DFT results

We ran r2SCAN+rVV10 on a surface F atom (bonded to Hf, and to Hf of the adsorbate; 0.5 Å below the adsorbate-free surface's top heavy atom; one of 3 alike) beside reacted HfI4 (split into HfI3 (on F) and I (on Hf)) on F-terminated m-HfO₂(1̄11) (18.3 F nm⁻²) (coverage 0.76 per nm²) (remark: the surface is metastable, as it has a lower form; other products may be lower) and found that its bond length F-Hf is 2.02 Å and its bond length F-Hf (to the adsorbate) is 2.25 Å.